Computed values

Th6MnHg2 (P-62m) / r2SCAN (remark: with spin-orbit coupling) / formation energy ΔE_cp relative to the most competing phases: 46 meV per atom
La3Cu3Bi4 (I-43d) / r2SCAN (remark: with spin-orbit coupling) / formation energy ΔE_cp relative to the most competing phases: 44 meV per atom
CaZnBi2 (P4/nmm) / r2SCAN+rVV10 (remark: with spin-orbit coupling) / formation energy ΔE_cp relative to the most competing phases: 52 meV per atom
Ca3HgCo16O32 (P1) / r2SCAN+U (remark: with spin-orbit coupling) / formation energy ΔE_cp relative to the most competing phases: 66 meV per atom
CsV2Br6 (P-31m) / r2SCAN+rVV10 / formation energy ΔE_cp relative to the most competing phases: 59 meV per atom
Rh3InSnSe2 (R-3m) / r2SCAN+rVV10 / formation energy ΔE_cp relative to the most competing phases: 5 meV per atom / cohesion energy: 4.67 eV per atom
AgCuHgSnSe4 (I-4) / r2SCAN+rVV10 / formation energy ΔE_cp relative to the most competing phases: 8 meV per atom / cohesion energy: 3.09 eV per atom